Ba$_{2}$PbI$_{6}$ (Immm, orthorhombic) was studied in DFT-HSE06, where its calculated least direct gap equals 3.45 eV.